First-principles data

SiH2(NHtBu)2 adsorbed on bare W(110), coverage 0.67 per nm², intact
functional: rev-vdW-DF2
shortest Si-W bond length between adsorbate and surface: 2.50 Å

clean TiN(100), N atom (bonded to N and 5 Ti of the surface) of adsorbed atomic N, θ = 0.86 nm⁻²
functional: r2SCAN ΔSCF on r2SCAN+rVV10 geometries
remark: not checked against measurements; a bond of the surface opens
XPS chemical shift of N 1s vs. N bonded to 3 H in NH$_{3}$(g) (adsorbate-free surface work function added): -4.46 eV
initial-state N 1s binding energy shift (vs. N bound to 3 H in gaseous NH$_{3}$, work function of the adsorbate-free surface added): 0.81 eV
screening contribution ΔE$_{scr}$ to the N 1s XPS shift from N with 3 H nearest neighbours in NH$_{3}$ vapour, after adding the surface's pre-adsorption work function: -5.27 eV

Ru(0001) with a quarter monolayer of atomic oxygen adsorbed at hcp hollows in a (2×2) arrangement, surface Ru atom (bonded to 9 Ru, and to S of the adsorbate; 1.2 Å below the adsorbate-free surface's top heavy atom) beside intact adsorbed H2S, θ = 0.99 nm⁻²
functional: r2SCAN+rVV10
smallest bonded Ru–Ru distance: 2.59 Å
longest Ru–Ru bond length: 2.72 Å
bond length between surface Ru and adsorbate S: 2.39 Å

reaction cyclo[CH(Si)CHCHCHCH]* → (Cp)* + Si* on Si-terminated C54-TiSi2(111)
functional: r2SCAN+rVV10//rev-vdW-DF2
remark: the same calculation in rev-vdW-DF2 missed its lab check; the surface itself rearranges
intrinsic activation energy of the surface step, from the adsorbed reactant: 0.29 eV

Si–Si bond rupture in aqueous medium with HF$_{2}$⁻ as the etching species (silicon represented by the cluster SiF$_{3}$–SiH$_{3}$), associative attack at 1 molar etchant, with 3 more water molecules included explicitly
functional: ωB97M-V/SMD//B3LYP-D4
remark: this method missed its lab check; the change with temperature is unreliable
effective activation Gibbs energy at 80 °C (maximum rise above the lowest preceding minimum, reactants included): 59.4 kJ mol⁻¹
log10 of the pseudo-first-order Eyring rate constant per bond in s⁻¹ at 80 °C and 1 mol/L etchant: 4.1

pseudomorphic Mo on Au(110), 1 monolayer
functional: r2SCAN+rVV10
work function: 4.21 eV
nearest-neighbour distance between first-layer atoms and substrate Au atoms: 2.76 Å
atoms-in-molecules (AIM) charge per atom of the first layer: 0.67 e
size of the outermost atomic layer's Hirshfeld spin moment, per atom: 2.39 Bohr magnetons
surface-layer d-band centre with respect to the Fermi level: -0.24 eV

non-crystalline In–Ga–Zn oxide with [In]:[Ga]:[Zn] = 4:2:3, O atom (bonded to 1 In, 1 Ga and 2 Zn; 3.10 Å from the defect) at interstitial H (charge -1; as a hydroxyl; nearest metals Zn at 2.4 Å, Zn at 2.6 Å, Ga at 2.7 Å, In at 2.8 Å and In at 2.8 Å)
functional: HSE06 on r2SCAN geometries
remark: such values missed their lab check; a learned potential made the glass; metals trap two of the electrons, and in HSE06 such forms are almost never as stable as charge +1
¹⁷O NMR quadrupolar coupling parameter C_Q: 2.49 MHz

ZnInGaO4 in R3m, vacancy on O's site, ordered model, (1 Ga + 3 In)-coordinated O site, neutral
functional: r2SCAN + T-matrix
remark: not checked against measurements; the real, disordered material conducts heat much less well; a lower structure may have been missed; this charge state may not be the stable one
phonon-scattering resonance frequency f$_{res}$: 2.1 THz

polar Pca2₁ phase of Hf$_{0.5}$Zr$_{0.5}$O$_{2}$ with 6.25 cat.% Y and compensating vacancies on 1.56% of O sites, (111)-oriented film at +1% epitaxial strain, biaxial, one Hf$_{15}$Zr$_{15}$Y$_{2}$O$_{63}$ special quasirandom structure, uniform switching in which polar layers become spacers and vice versa
functional: r2SCAN+rVV10
mean anion–cation relative displacement: 0.510 Å
average dynamical charge per anion along the switching path: -1.96 e

hydroxylated (101) face of α-cristobalite SiO$_{2}$ with 4.9 OH nm⁻² present as single silanols, band of the symmetric C-H stretch of CH3 bonded to In (2 modes per cell) at the reacting site after the step O-H* + InMe3 → O-InMe2* + CH4, 1.6 nm² supercell
functional: PBEsol
remark: the product may have lower forms
mean bond length ⟨r⟩ of the stretching bonds: 1.100 Å

Si$_{3}$N$_{4}$/Si(001), mean line of the regular Si atoms inside the amorphous Si3N4 in a stack
functional: HSE06 ΔSCF
remark: one small model of the interface; includes this model's interface dipole
binding energy of the Si 2p core level from the top of the silicon valence band, calibrated using one experimental line: 101.73 eV

the gas-phase reaction GaMe2(acac) → GaMe(acac) + Me, acac: acetylacetonato
functional: r2SCAN-D4//PBE0-D3(BJ)
remark: not checked against measurements
ΔH$_{diss}$(298 K) of the bond: 305.0 kJ mol⁻¹

free-standing (110) slab of polar orthorhombic (Pca21) Hf$_{0.5}$Zr$_{0.5}$O$_{2}$ with 8 cation layers, polar axis: c, ordering: alternate Hf and Zr planes, adsorbate loading per face: 2 H$_{2}$O per 37 Å²
functional: r2SCAN+rVV10
remark: not checked against measurements; sensitive to the arrangement of H; the k-mesh can miss a band edge
ionisation potential referenced to the higher of the two faces' vacuum levels: 6.84 eV
ionisation energy I measured to the lower of the slab's two vacuum levels: 6.72 eV
E$_{vac}$ − E$_{CBM}$ at the surface with the higher vacuum level: 2.13 eV
E$_{EA}$ on the low-vacuum-level side of the slab: 2.01 eV
computed band gap (counting any surface states): 4.71 eV

Be-doped m-Hf$_{0.5}$Zr$_{0.5}$O$_{2}$ (P21/c), 3.12 cat% Be, with 1.56% compensating O vacancies, film constrained in plane to the (111) net of the polar phase, biaxially strained by +2%, own lowest-energy orientation, alloy modeled by one Zr$_{16}$Hf$_{15}$BeO$_{63}$ SQS
functional: LDA
remark: not checked against measurements
mean strain-clamped static permittivity, electronic plus ionic: 19.4
static κ normal to the film at fixed strain, with the long axis about 55° and the 2-fold axis about 55° off the film normal and the normal in the obtuse angle: 19.5
average high-frequency dielectric constant ε$_{∞}$: 5.22
smallest principal component of the clamped static dielectric tensor: 16.9
intermediate principal value of the clamped static dielectric tensor: 20.3
highest principal static k value at fixed strain: 21.1

Ni at the Ru(0001)/β-Si$_{3}$N$_{4}$(0001) coincidence interface, 1 solute per 1.58 nm², 25:3 surface unit cell match, twist angle 30°, Si$_{3}$N$_{4}$ strain 2.6% and 2.6%
functional: r2SCAN
remark: this method missed its lab check; an idealized interface, with no sites tried inside the Si3N4; includes a transfer of charge that parted faces wouldn't have
free-surface minus interface segregation energy per solute atom (Rice-Wang, negative = embrittling), with the solute on the Si$_{3}$N$_{4}$ fracture surface: 0.89 eV
W$_{sep}$(segregated) − W$_{sep}$(clean) per unit area, solute on the Si$_{3}$N$_{4}$ fracture surface: 0.09 J m⁻²

[Al(H$_{2}$O)$_{6}$]³⁺(aq) + C$_{6}$H$_{4}$NO$_{2}$⁻(aq) ⇌ [Al(C$_{6}$H$_{4}$NO$_{2}$)(H$_{2}$O)$_{4}$]²⁺(aq) + 2 H$_{2}$O, ligand, in any protonation state: picolinate
functional: ωB97M-V/SMD//B3LYP-D4 with 12 explicit outer waters plus a DLPNO-CCSD(T) correction found without them
remark: the same calculation in ωB97M-V/SMD missed its lab check; the method's mean absolute error on like measurements is 2.3 log units
log K for binding at 25 °C: 7.0

clean (0001) face of Al$_{2}$O$_{3}$ in the alpha phase, I atom (bonded to Al of the surface) of reacted HI (split into I (on Al) and H (on O)), θ = 0.73 nm⁻²
functional: PBEsol ΔSCF on r2SCAN+rVV10 geometries
remark: its lab check passed, but had no case like this; other products may be lower
I 3d5/2 XPS binding energy referred to the vacuum level of the surface before adsorption and calibrated to a single measured peak: 624.40 eV

the gas-phase protolysis WCl6 + CH3OH → W(CH3O)Cl5 + HCl
functional: PW6B95-D3(BJ)//ωB97X-D3(BJ)
remark: the same calculation in ωB97M-V missed its lab check on transition metals' reaction enthalpies
Δ$_{r}$H(298 K): -56.0 kJ mol⁻¹

vitreous MgAl$_{2}$O$_{4}$, reaction Mg-O + H2O → Mg-OH + H-O of one molecule with one Mg-O bond, at one 2.05 Å bond picked as typical, with the attacked Mg bonded to 5 O, and the leaving O to 3 Al and 1 Mg at angles of 96°, 111° and 114° to the bond, at the transition state
functional: r2SCAN+rVV10
remark: a learned potential made the glass; other bonds change too; the attacked bond doesn't fully break
QTAIM charge of the attacked Mg center: 1.68 e
Bader charge on the leaving O atom: -1.59 e
Bader charge of the oxygen from the molecule: -1.44 e
net atomic charge of the transferred H from Bader analysis: 0.63 e

gas-phase reaction Pt(CO)3(py) → Pt(CO)3 + pyridine, py: pyridine
functional: r2SCAN-D4//PBE0-D3(BJ)
remark: not checked against measurements
ΔH$_{diss}$(298 K) of the bond: 32.8 kJ mol⁻¹

Y–O cleavage reaction Y(OH)$_{2}$(H$_{2}$O)–OSi(OH)$_{3}$ + H$_{2}$O$_{2}$ in water (yttrium silicate cluster model, O–O bond unbroken), +3 explicit H₂O, c(etchant) = 1 mol/L, metal first coordinates the entering group, alternative to the most favorable path found
functional: ωB97M-V/SMD//B3LYP-D4
remark: this method missed its lab check; the metal has fewer neighbors than in many solids, so may react far more easily than its film; the metal may hold too few waters; ωB97M-V's barriers on metals are below measured ones; forms with a further bridge, which can be much lower, were left out
effective activation Gibbs energy at 25 °C (maximum rise above the lowest preceding minimum, reactants included): 53.8 kJ mol⁻¹

gaseous OsS3, name: osmium trisulfide
functional: B2GP-PLYP-D3(BJ)//ωB97X-D3(BJ)
remark: not checked against measurements; spin-contaminated
adiabatic ionization energy: 9.61 eV

Rh$_{35}$Al$_{65}$ in amorphous form, liquid-quenched
functional: PBEsol
remark: a learned potential made the glass
mass per unit volume: 6.02 g/cm3

isolated Cl⁰–Ru⁰ atom pair, lowest-energy electronic solution found, head-on encounter, energy as E$_{CM}$
functional: scalar-relativistic r2SCAN
remark: not checked against measurements
r$_{min}$(E = 1 eV): 1.671 Å
r$_{min}$(E = 3 eV): 1.607 Å
r$_{min}$(E = 10 eV): 1.463 Å
r$_{min}$(E = 30 eV): 1.260 Å
r$_{min}$(E = 100 eV): 1.011 Å
r$_{min}$(E = 300 eV): 0.793 Å